DFT results

ordered MoS1.5Te0.5 [Pmm2, #25], neutral Mo-site vacancy (site 4 of 4), 24 atoms/cell by HSE06 (remark: doubtful) -> net spin moment of the cell 2 μB
Sr4Ag [Fdd2, #43], (110) face, film 10.4 angstroms in thickness by r2SCAN -> density of states within about 0.2 eV of the Fermi level 0.955 states/eV per atom